formula, space group, case, measured, theory, remark, result
Au1 Ba2 Mg1(11-20) slab, R3m, 19.0-Å-thick slab, -, r2SCAN, -, specific surface energy 0.45 J m-2
N2 Sc1 Zr1(10-10) slab, R-3m, 9.2-Å-thick slab, -, r2SCAN+SOC, doubtful: it includes the strain energy of another functional's geometry, specific surface energy 3.02 J m-2
Ga1 Ir1 Rh1 Ti1, I-4m2, -, -, r2SCAN+SOC, -, electronic density of states near the Fermi level (within about 0.4 eV) 0.281 states/eV per atom
Ni6 Sn1 Y12, Im-3, "Sn_Ni× center, 38-atom supercell", -, PBEsol, -, electronic density of states near the Fermi level (within about 0.4 eV) 0.828 states/eV per atom
LaY5Ir2O14, C2/m, -, -, r2SCAN, doubtful: the cell and its end members may not have kept one structure, enthalpy of mixing ΔH_mix from the Cmcm end members La₃IrO₇ and Y₃IrO₇ -16.16 meV/atom
BaRh2Zn, R3m, -, -, PBEsol, -, formation energy from the elements -0.22 eV/atom
Mo6 Nb5 Ti1, Immm, -, -, HSEsol, -, electronic density of states near the Fermi level (within about 0.4 eV) 0.755 states/eV per atom
Bi1 In2 O6 Sb1, R3, -, -, MACE-MPA-0 (machine-learned potential), -, Voigt–Reuss–Hill shear modulus 24.32 GPa; Hill-averaged Young's modulus 63.79 GPa; highest phonon frequency at q = 0 for the cell used in the calculation 587.7 cm^-1; enthalpy of mixing ΔH_mix from the R3c end members BiInO₃ and SbInO₃ 9.299 meV/atom; Hill-averaged Poisson ratio 0.311; polycrystalline longitudinal sound velocity 3.543 km/s
triclinic CaGe₂O₅, -, "Ti_Ge center (site 2 of 3), site fraction 1/12", -, HSE06, -, computed largest energy gap near the Fermi level 4.686 eV; computed electronic gap between occupied and empty levels 4.686 eV
Au3 V1, P4/nmm, -, -, SevenNet-l3i5 (machine-learned potential), doubtful: it relaxed to a cell whose proportions differ from the given one's by over 8%, mean atomic volume 16.9 Å³ per atom
TaMoSi, Pnma, "(001) surface, 8.0 Å film", -, PBEsol, -, specific surface energy 2.64 J m-2
As1 Cu3 S4, P-43m, "In_As center, site fraction 1/4", -, r2SCAN, -, "a 5.280 angstrom; doped-site bond distance d_avg, averaged over the 4 nearest neighbours 2.471 angstrom; ΔV/V (per-atom volumes) 1.155 %"
Ba4 Br4 Ge1, C2/m, -, -, PBEsol, doubtful: the gap is so narrow that the bands may be inverted, electron effective mass m* 0.47 m₀
Bi2 O6 W1, C2/m, -, -, PBEsol, -, directionally averaged hole effective mass (harmonic mean) 1.942 m₀
Al1 Co1 Mn2, P4mm, -, -, PBEsol+DMFT, -, long-time d-shell moment in the paramagnet (maximum over sites) 3.385 μ_B; max. d-shell μ_inst 3.583 μ_B
Ba6 Ir1 Pt1(11-20) slab, R-3, 11.4-Å-thick slab, -, PBEsol, -, workfunction 2.24 eV
Rh7 W1, Fm-3m, -, -, r2SCAN+rVV10, -, electronic density of states near the Fermi level (within about 0.4 eV) 1.028 states/eV per atom
I2 Se2 Zr1, -, "Hf_Zr center in a sheet, dopant: Hf, 25%", -, HSE12s, -, IP 6.41 eV
Ni2 P2 U1, I4/mmm, -, -, LDA, -, mean atomic volume 13.2 Å³ per atom
Mg1 O3 Pt1(11-20) slab, R3c, 10.3-Å-thick slab, -, r2SCAN, -, average nearest-neighbor distance 1.989 angstrom; vertical distance between the film's topmost and bottommost nuclei 9.770 angstrom; minimum nearest-neighbour distance 1.876 angstrom
Au3GaSn, P21/m, "(010) surface, 8.4 Å film", -, HSE06, doubtful: it includes the strain energy of another functional's geometry, specific surface energy 0.70 J m-2
Co2 Ir6 Rh1 Ti3, P2/m, -, -, r2SCAN, doubtful: two programs disagree under PBEsol, electronic density of states near the Fermi level (within about 0.4 eV) 0.822 states/eV per atom
ScPdGa4, P21/m, "Zn substituting for Ga (5-fold site), 1 in 16", -, PBEsol, -, substitution energy E_sub 0.16 eV
Au1 Co2 Na1 O4, C2/m, -, -, PET-OMAD-S (machine-learned potential), -, highest phonon frequency at q = 0 for the cell used in the calculation 646.2 cm^-1
Ge2 Mn2 Pr1, I4/mmm, -, "saturation moment per atom = 0.78 μB (ThCr2Si2 type, powder, 4.2 K, at 20 kOe, Faraday method)", MS-PBEl, -, net magnetization 1.25 μB/atom
Al4 Mo3 N4 Ti5, P3m1, "Cd_Al center (site 1 of 4), dopant: Cd, 8.33%", -, PBEsol, -, electronic density of states near the Fermi level (within about 0.4 eV) 0.563 states/eV per atom
Ag4 As1 Cu2 P1 Se8, C2, -, -, B1WC, doubtful: it includes the strain energy of another functional's geometry, enthalpy of mixing ΔH_mix from the I-4 end members Ag₂CuPSe₄ and Ag₂CuAsSe₄ 0.710 meV/atom
As1 Rh1 Zr1, P31m, "As_Rh× center, 27-atom supercell, referenced to the pure elements", -, TM, doubtful: it includes the strain energy of another functional's geometry, defect formation energy 2.15 eV
S2 Sc3 Te2(110) slab, C2/m, 10.7-Å-thick slab, -, HSE12s, -, electronic density of states near the Fermi level (within about 0.2 eV) 0.203 states/eV per atom
Nb1 Pd1 Si1, Pnma, "Ni_Pd center, site fraction 1/8", -, r2SCAN, -, "a 6.432 angstrom; length of lattice vector b 3.743 angstrom; length of lattice vector c 7.407 angstrom; doped-site bond distance d_avg, averaged over the 4 nearest neighbours 2.362 angstrom; ΔV/V (per-atom volumes) -1.328 %"
LaZr4Se8, R-3m, "Te substituting for Se (3-fold site), 1 in 16", -, PBEsol, -, substitution energy E_sub 0.75 eV
Au1 Sb1 Te2, Cmmm, "Bi_Te center, site fraction 1/16", -, r2SCAN, -, "a 5.986 angstrom; length of lattice vector b 8.485 angstrom; length of lattice vector c 4.287 angstrom; doped-site bond distance d_avg, averaged over the 6 nearest neighbours 3.032 angstrom; ΔV/V (per-atom volumes) 0.580 %"